First-principles data

Al₃GaInP₅ in R3m | r2SCAN | volume 21.4 Å³ per atom